First-principles data

We ran HSE06 on r²SCAN+rVV10 geometries on tetragonal (P42/nmc) Hf0.5Zr0.5O2 with Ti on 12.5% of the cation sites (clamped to the polar phase's (111) plane at +2% biaxial strain, in its own lowest orientation, one quasi-random Hf14Zr14Ti4O64 cell) (remark: not checked against measurements; the tetragonal cell is distorted, and is tetragonal only on average) and found that its calculated energy gap (counting any defect levels) is 4.77 eV.
We ran HSE06 on r²SCAN+rVV10 geometries on t-phase (P42/nmc) ZrO<sub>2</sub> with La dopants on 6.25% of cation sites and both compensating (1.56%) and uncompensated (3.12%) vacancies on the O sublattice (stress-free, Zr<sub>30</sub>La<sub>2</sub>O<sub>61</sub> SQS supercell, one configuration) (remark: not checked against measurements) and found that its calculated energy gap (counting any defect levels) is 1.78 eV.
When polar orthorhombic (Pca21) Hf0.5Zr0.5O2 with Sc on 6.25% of the cation sites and Cl on 3.12% of the anion sites (stress-free, one quasi-random Hf15Zr15Sc2O62Cl2 cell, uniform polarization reversal with the polar and spacer layers swapping roles) is calculated with HSE06 on r²SCAN+rVV10 geometries, the calculated energy gap (at the transition state) is 5.95 eV.
When a bilayer of ZrSSe (S-Zr-Se from the bottom) on PtSe2 in AbC AcB stacking (sites lettered from the bottom, anions in capitals, strained to a common lattice) is calculated with optB86b-vdW (remark: not checked against measurements), the calculated energy gap is 0.38 eV.
We ran HSE06 on r²SCAN+rVV10 geometries on Al-doped polar orthorhombic Hf<sub>0.5</sub>Zr<sub>0.5</sub>O<sub>2</sub> (Pca2₁) with Al on 12.5% of cation sites and charge-compensating vacancies on 3.12% of O sites (0% biaxial strain relative to the polar phase's (001) plane, lowest-energy orientation for this phase, one Hf<sub>14</sub>Zr<sub>14</sub>Al<sub>4</sub>O<sub>62</sub> SQS cell) (remark: not checked against measurements; the best-oriented polar phase is strongly distorted) and found that its calculated energy gap (counting any defect levels) is 4.92 eV.
When ZrO<sub>2</sub> in the tetragonal P42/nmc structure with Al replacing 3.12% of the cations and Cl replacing 1.56% of the anions (stress-free, Zr<sub>31</sub>AlO<sub>63</sub>Cl SQS supercell, one configuration) is calculated with DFT (LDA) (remark: not checked against measurements), the calculated energy gap (counting any defect levels) is 3.82 eV.
When HfO<sub>2</sub> in the orthorhombic Pbcn structure with 12.5% Ti substitution on the cation sublattice (0% biaxial strain relative to the polar phase's (001) plane, lowest-energy orientation for this phase, one Hf<sub>28</sub>Ti<sub>4</sub>O<sub>64</sub> SQS cell) is calculated with r²SCAN+rVV10 (remark: not checked against measurements), the calculated energy gap (counting any defect levels) is 3.56 eV.
When perovskite BaTiO<sub>3</sub> with 2 Ba replaced by Bi and 2 Ti by Sc in a supercell of 8 formula units (single SQS, zero stress, space group Cm) is calculated with DD-PBE0 on r²SCAN+rVV10 geometries (remark: not checked against measurements), the calculated energy gap is 4.14 eV.